DFT results

crystal; symmetry; case; functional; remark; lowest plasmon resonance energy (max-conductivity or avg. polarization) [eV]
tetragonal CaCu₉Cd₂; P4/mbm, tetragonal; -; r2SCAN, for the best-conducting or the mean polarisation; above a zero of ε1 at 7.23 eV that is too damped to count; 10.12
ZrTa2N4; C2/m; -; r2SCAN, for the best-conducting or the mean polarisation; above a zero of ε1 at 2.38 eV that is too damped to count; 16.05
Heusler Rh2MnSn; Fm-3m; -; r2SCAN, for the best-conducting or the mean polarisation; above a zero of ε1 at 1.25 eV that is too damped to count; 6.14
Nb5Bi; Cmmm; -; r2SCAN, for the best-conducting or the mean polarisation; above a zero of ε1 at 0.96 eV that is too damped to count; 19.90
rhombohedral Ba₄Sn₉Bi₃; R3m, rhombohedral; -; r2SCAN+rVV10, for the best-conducting or the mean polarisation; -; 11.40
hexagonal Nb₃GaC₂; P6₃/mmc, hexagonal; -; r2SCAN, for the best-conducting or the mean polarisation; above a zero of ε1 at 0.40 eV that is too damped to count; 18.50
Sr2Zn5Si3; P4mm; -; r2SCAN, for the best-conducting or the mean polarisation; above a zero of ε1 at 1.17 eV that is too damped to count; 13.39
tetragonal YAu₂Si₂; I4/mmm, tetragonal; -; r2SCAN, for the best-conducting or the mean polarisation; above a zero of ε1 at 1.69 eV that is too damped to count; 15.26
MgTi3N4; R-3m; -; r2SCAN, for the best-conducting or the mean polarisation; -; 1.93
orthorhombic Ba₂Sn₂Bi; Cmmm, orthorhombic; -; r2SCAN+rVV10, for the best-conducting or the mean polarisation; above a zero of ε1 at 0.74 eV that is too damped to count; 10.31
C15b ZrCu₅; -; wavelength: 633, thickness: 10; PBEsol, for the best-conducting or the mean polarisation; above a zero of ε1 at 0.41 eV that is too damped to count; 14.04
hexagonal ScZr₃; P6₃/mmc, hexagonal; -; r2SCAN, for the best-conducting or the mean polarisation; above a zero of ε1 at 0.61 eV that is too damped to count; 9.17